First-principles data

DFT-HSE06 run on orthorhombic MgBe2Te3 in Cmc2_1 finished: formation energy = -0.65 eV per atom